Computed values

GaSi3C3N [Pmm2, No. 25] | r²SCAN | shallow-donor binding energy in the hydrogenic effective-mass approximation: 44.1 meV | effective donor Bohr radius aD: 16.1 angstrom | static dielectric constant for point-charge screening: 10.1